Calculated properties

Crystal  Case  Functional  Remark  Result
initially clean Si(100)-p(2×2) buckled-dimer surface with Cl at a coverage of 10.2 × 10¹⁴ cm⁻²  one impact of a neutral 15 eV Ar atom, θ$_{i}$ = 0°, aim point 0.1 Å off the centre of the largest gap between the top atoms, impact parameters 0.29 Å to Cl (1.1 Å below the top) and 0.60 Å to Si (3.0 Å below the top), T = 0 K  PBEsol on r2SCAN geometries  not checked against measurements; one trajectory, not a mean  reaction energy for initial slab + free projectile → relaxed slab + outgoing species at rest 2.22 eV
amorphous SiO$_{2}$ slab bearing 1.4 free OH groups per square nanometer  one impact of a neutral 25 eV Kr atom, at normal incidence, lateral offsets 0.34 Å from O (0.6 Å down from the top) and 1.46 Å from Si (1.2 Å down from the top), surface at 0 K  RPBE on r2SCAN geometries  not checked against measurements; a longer run might end differently; one trajectory, not a mean; a learned potential made the glass; too near zero to tell its sign  net reaction energy of the Kr impact, relaxed slab with Kr and all ejecta at rest, against the untouched slab and free projectile 0.08 eV